DFT results

| compound | symmetry | system | theory | remark | result |
|---|---|---|---|---|---|
| Hf2Zr4CN5 | P3m1 | neutral Zr vacancy (site 4 of 4), 36-atom cell | DFT-PBEsol | - | DOS near E_F (about ±0.4 eV) 0.264 states/eV per atom |
| Mo5P7TaW | P3m1, no. 156 | - | DFT-PBE | - | DOS near E_F (about ±0.4 eV) 0.400 states/eV per atom |
| Mo3S6Se2Ta | Pm, no. 6 | Cl dopant on a S site (site 2 of 6), 1/12 substitution | DFT-PBE | doubtful | DOS near E_F (about ±0.4 eV) 0.153 states/eV per atom |
| Co2CuNi | Pmm2, no. 25 | Pt dopant on a Cu site, 12.5% Pt doping | DFT-PBE | - | DOS near E_F (about ±0.4 eV) 1.106 states/eV per atom; spin polarization near the Fermi level -67.35 %; net spin magnetization integrated over the cell 30.95 μB; highest spin moment of any atom 1.648 μB |
| C5Si4Ta | P3m1, no. 156 | neutral C vacancy (site 1 of 5), supercell size: 40 atoms | GFN1-xTB (tight binding) | - | DOS near E_F (about ±0.4 eV) 0.197 states/eV per atom |
| CHfN3Zr3 | Amm2, no. 38 | neutral antisite N on the C sublattice, supercell size: 32 atoms | DFT-PBE | - | DOS near E_F (about ±0.4 eV) 0.279 states/eV per atom |
| InGaTe2 | P4/mmm | Pb substituting for In, 12.5% Pb | DFT-PBE | - | DOS near E_F (about ±0.4 eV) 0.430 states/eV per atom |
| CSi7 | P-43m, no. 215 | - | rSCAN | - | DOS near E_F (about ±0.4 eV) 0.053 states/eV per atom |
| In5Sb3 | I4/mmm, no. 139 | - | DFT (r2SCAN) | - | DOS near E_F (about ±0.4 eV) 0.449 states/eV per atom |
| Hf2N4TiV | Cmmm, no. 65 | Zr dopant on a Hf site, 25% Zr doping | DFT (LDA) | - | DOS near E_F (about ±0.4 eV) 0.487 states/eV per atom; spin polarization near the Fermi level 4.76 %; net spin magnetization integrated over the cell 1.254 μB; highest spin moment of any atom 0.618 μB |
| AgAlCu | Imm2, no. 44 | neutral antisite Al on the Cu sublattice, supercell size: 27 atoms | AM05 | - | DOS near E_F (about ±0.4 eV) 0.229 states/eV per atom |
| B4CdSn | Pmmm, no. 47 | neutral antisite Sn on the Cd sublattice, supercell size: 24 atoms | DFT (r2SCAN) | - | DOS near E_F (about ±0.4 eV) 0.259 states/eV per atom |
| SnC | Pnnm | As substituting for Sn, 25% As | DFT-PBEsol | - | DOS near E_F (about ±0.4 eV) 0.256 states/eV per atom |
| Nb4Se8V | P6_3/mmc, no. 194 | I dopant on a Se site (3-fold site), 1/16 substitution | DFT (r2SCAN) | - | DOS near E_F (about ±0.4 eV) 0.303 states/eV per atom; spin polarization near the Fermi level 22.29 %; net spin magnetization integrated over the cell 3.839 μB; highest spin moment of any atom 1.999 μB |
| Ti2CN | R-3m | B substituting for C, 1 in 7 | vdW-DF-cx | - | DOS near E_F (about ±0.4 eV) 0.299 states/eV per atom |
| CdCuSe2 | R3m, no. 160 | Cl dopant on a Se site (next to 1 Cd and 3 Cu), 12.5% Cl doping | PBE+SOC | - | DOS near E_F (about ±0.4 eV) 0.503 states/eV per atom |
| AgAl2Co | P4/mmm, no. 123 | -2.4% biaxial strain in the (001) plane, indexed on the ordered cell | revPBE | - | DOS near E_F (about ±0.4 eV) 0.391 states/eV per atom; spin polarization near the Fermi level 10.80 %; highest spin moment of any atom 0.396 μB |
| 1T-TiSe2 | P-3m1 | Sb substituting for Se, 1 in 18 | DFT (LDA) | - | DOS near E_F (about ±0.4 eV) 0.415 states/eV per atom |
| C5Mo6 | C2/m, no. 12 | P dopant on a C site (site 2 of 3), 1/15 substitution | DFT-PBE | - | DOS near E_F (about ±0.4 eV) 0.589 states/eV per atom |
| ZrVN2 | P-3m1 | under -4.5% of biaxial strain in the (0001) plane (on the ordered crystal's own axes) | DFT (r2SCAN) | - | DOS near E_F (about ±0.4 eV) 0.513 states/eV per atom |
| BaIr2P2 | I4/mmm, no. 139 | As dopant on a P site, 25% As doping | DFT-PBE | - | DOS near E_F (about ±0.4 eV) 0.438 states/eV per atom |
| AuGaZn | P31m, no. 157 | In dopant on an Au site (next to 6 Ga and 3 Zn), 1/9 substitution | rVV10 | - | DOS near E_F (about ±0.4 eV) 0.320 states/eV per atom |
| PtS2Se2Ta | P-3m1, no. 164 | neutral O interstitial defect, supercell size: 24 atoms | PBE+D3(BJ) | - | DOS near E_F (about ±0.4 eV) 0.292 states/eV per atom |
| Ti3Zn3N | Fd-3m | - | DFT-PBEsol | - | DOS near E_F (about ±0.4 eV) 0.710 states/eV per atom |
| LiNiO7P2 | C2, no. 5 | neutral O vacancy (site 2 of 4), supercell size: 33 atoms | DFT (r2SCAN) | - | DOS near E_F (about ±0.4 eV) 0.166 states/eV per atom; spin polarization near the Fermi level -32.39 %; net spin magnetization integrated over the cell 5 μB; highest spin moment of any atom 1.681 μB |
| alpha-molybdenum diboride | - | C dopant on a B site, 1/16 substitution | LAK | - | DOS near E_F (about ±0.4 eV) 0.466 states/eV per atom |
| CN4TiZr4 | Immm, no. 71 | O dopant on a N site (next to 2 Ti and 4 Zr), 12.5% O doping | DFT (r2SCAN) | - | DOS near E_F (about ±0.4 eV) 0.324 states/eV per atom |
| LaSi4Ti3 | Pm, no. 6 | Sb dopant on a Si site (site 3 of 4), 25% Sb doping | DFT (LDA) | - | DOS near E_F (about ±0.4 eV) 0.624 states/eV per atom |
| C3GeSi3Sn | P3m1, no. 156 | neutral Ge vacancy, supercell size: 32 atoms | DFT-PBE | - | DOS near E_F (about ±0.4 eV) 0.106 states/eV per atom |
| HfZrN2 | P-3m1 | neutral N vacancy (next to 6 Zr), 36-atom cell | DFT-PBE | - | DOS near E_F (about ±0.4 eV) 0.319 states/eV per atom |
| C2HfTi | R-3m, no. 166 | - | DFT-PBEsol | - | DOS near E_F (about ±0.4 eV) 0.164 states/eV per atom |
| Pd | Fm-3m | Ir substituting for Pd, 1 in 27 | DFT-PBE | doubtful: the average over energy may be far from the value at the Fermi level itself, and can even change the other way | DOS near E_F (about ±0.4 eV) 1.563 states/eV per atom |